Computed values

Compound & Symmetry & Functional & Computed band gap E$_{g}$ [eV] \\
\hline
SbAlO3 & R3m & rSCAN & 3.6 \\